Calculated properties

crystal, space group, theory, result
Mg2Ga2Al4O11, C2/m, TASK, theoretical excess of the least direct gap over the band gap in TASK 0.07 eV
ScCu2As2, P-3m1, r²SCAN+rVV10, formation energy -0.6 eV per atom